DFT results

Compound  Symmetry  Case  Theory  Remark  Surface energy [J/m2]  experiment
(11-20) rhombohedral CdHgSSe surface  R3m, #160  8.5 Å film  PET-OMat-S (machine-learned potential)  -  0.19  -
tetragonal LuCoMnSi2 (lutetium cobalt manganese silicide)  I-4m2, #119  (1 0 0)-oriented surface, 7.7 Å film  r2SCAN+rVV10  doubtful: it includes the strain energy of another functional's geometry  2.27  -
hcp Ni  P63/mmc  (11-20) surface, 6.2 Å film  PET-OMat-S (machine-learned potential)  -  2.38  Ni (Fm-3m): mean surface energy 2.385 J/m² (high temperature, printed temperature unit doubtful)
(1 0 0) orthorhombic CSi2 surface  Imm2, #44  6.4 Å film  non-SCC DFTB (tight binding)  -  1.61  -
Ru  Fm-3m  (111) surface, 19.8 Å film  EAM (force field)  -  2.67  -
(11-20) rhombohedral CaHfO2F2 surface  R3m, #160  5.5 Å film  PBE  doubtful: it includes the strain energy of another functional's geometry  0.53  -
Y2O3  Pbcn  (010) surface, 5.8 Å film  LDA  doubtful: it includes the strain energy of another functional's geometry  1.66  Y2O3 (cubic, Ia-3): mean surface energy 1.66 J/m² (surface enthalpy)
In2PSb  R-3m  (11-20) surface, 6.0 Å film  MACE-MPA-0 (machine-learned potential)  -  0.35  -
(1 1 0) full-Heusler FeCo2In surface  -  6.2 Å film  PBE  doubtful: it includes the strain energy of another functional's geometry  1.94  -
hexagonal MoRu3 intermetallic  P63/mmc, #194  (0001)-oriented surface, 12.9 Å film  PBE  -  2.39  -
NbVO5  Pmn21  (100) surface, 3.7 Å film  PBE  -  0.42  -
MoAl5  P6322  (10-10) surface, 8.5 Å film  PET-OMat-S (machine-learned potential)  -  1.91  -
(11-20) rhombohedral In4NP2As surface  R3m, #160  10.2 Å film  PBE  -  0.36  -
hexagonal HfMoN2 (hafnium molybdenum nitride)  P-6m2, #187  (11-20)-oriented surface, 4.4 Å film  PBE  doubtful: it includes the strain energy of another functional's geometry  2.38  -
(11-20) trigonal ordered MgS0.5Se0.5 surface  P3m1, #156  10.4 Å film  revTPSS  doubtful: it includes the strain energy of another functional's geometry  0.49  -
cubic BaPtSi (barium platinum silicide)  P213, #198  (0 0 1)-oriented surface, 6.6 Å film  PBE  doubtful: it includes the strain energy of another functional's geometry  0.96  -
(1 1 0) orthorhombic ordered Zr0.5Ti0.5Si2 surface  F222, #22  4.3 Å film  PBE  -  1.74  -
(10-10) 4H-Ag surface  -  7.6 Å film  CHGNet 0.3.0 (machine-learned potential)  -  0.52  Ag (Fm-3m): mean surface energy 1.14 J/m²
β-SbO2  C2/c  (110) surface, 10.1 Å film  PBEsol  -  1.35  -
orthorhombic CoNiGe2 (cobalt nickel germanide)  Pmc21, #26  (0 1 0)-oriented surface, 11.9 Å film  PBE  -  1.79  -
AlGa2N3  P-3m1  (10-10) surface, 7.7 Å film  PBEsol  doubtful: it includes the strain energy of another functional's geometry  3.39  -
InGaPSb  R3m  (11-20) surface, 4.2 Å film  PBE+D3(BJ)  doubtful: it includes the strain energy of another functional's geometry  0.41  -
(1 0 0) tetragonal ordered CdSe0.5Te0.5 surface  P4/nmm, #129  4.2 Å film  PET-OMat-S (machine-learned potential)  -  0.18  -
cubic Ru3Pt intermetallic  Pm-3m, #221  (1 1 1)-oriented surface, 6.6 Å film  PET-OMAD-S (machine-learned potential)  -  2.34  -